Calculated properties

Formula, Case, Functional, Result
homogeneous gas-phase protolytic reaction between GaF3 and N2H4 producing Ga(NH2NH)F2 and HF, -, ωB97X-D3(BJ), length of the reacting Ga–F bond in the first reactant 1.73 Å; BO_Mayer(Ga–F) of the reacting bond in reactant 1 1.06; Ga partial charge in the first reactant (Hirshfeld scheme) 0.83 e; length of the hydrogen–nitrogen bond that reacts in the second reactant 1.02 Å; Mayer bond index for the H-N bond that reacts in the second reactant 0.99
the gas-phase ligand exchange GaF3 + AlI3 → GaF2I + AlFI2, -, ωB97X-D3(BJ), length of the reacting Ga–F bond in the first reactant 1.73 Å; BO_Mayer(Ga–F) of the reacting bond in reactant 1 1.06; Ga partial charge in the first reactant (Hirshfeld scheme) 0.83 e; length of the aluminum–iodine bond that reacts in the second reactant 2.43 Å; Mayer bond index for the Al-I bond that reacts in the second reactant 1.29; Hirshfeld charge of the aluminum atom in the second reactant 0.35 e
gas-phase abstraction from GaF3 by CH3 to form GaF2 and CH3F, -, ωB97X-D3(BJ), length of the reacting Ga–F bond in the first reactant 1.73 Å; BO_Mayer(Ga–F) of the reacting bond in reactant 1 1.06; Ga partial charge in the first reactant (Hirshfeld scheme) 0.83 e
gaseous GaF(OH)2, name: fluorodihydroxogallium, ωB97X-D3(BJ), distance between the gallium and fluorine atoms 1.757 Å; centre-to-ligand Ga–O distance 1.764 Å; ∠F–Ga–O 119 degrees; O–Ga–O angle 123 degrees
gaseous GaFCl2, -, PBE0-D3(BJ), "R(Ga-F), central atom-ligand 1.725 Å; R(Ga-Cl), central atom-ligand 2.094 Å; central Ga atomic charge from intrinsic atomic orbitals 1.10 e; q_Bader(Ga), central atom 1.77 e"
gaseous GaF3(py), py: pyridine, PBE0-D3(BJ), "R(Ga-F), central atom-ligand 1.749 Å; R(Ga-N), central atom-ligand 2.012 Å; central Ga atomic charge from intrinsic atomic orbitals 1.45 e; q_Bader(Ga), central atom 2.06 e"
GaClF2···AlCl2F product complex formed by gas-phase ligand exchange between GaF3 and AlCl3, singlet spin state, ωB97X-D3(BJ), Ga–F distance (bond broken in the reaction) 1.92 Å; Ga-F Mayer bond order (bond broken by the reaction) 0.50; Al–Cl distance (bond broken in the reaction) 4.25 Å; Al-Cl Mayer bond order (bond broken by the reaction) 0.00; Ga-Cl internuclear distance for the bond formed in going from reactants to products 2.09 Å; Mayer bond order for the gallium–chlorine bond established in the course of the reaction 1.25
GaF2I···AlFI2 product complex formed by gas-phase ligand exchange between GaF3 and AlI3, singlet spin state, ωB97X-D3(BJ), Ga–F distance (bond broken in the reaction) 4.08 Å; Ga-F Mayer bond order (bond broken by the reaction) 0.00; Al–I distance (bond broken in the reaction) 4.83 Å; Al-I Mayer bond order (bond broken by the reaction) 0.00; Ga-I internuclear distance for the bond formed in going from reactants to products 2.43 Å; Mayer bond order for the gallium–iodine bond established in the course of the reaction 1.22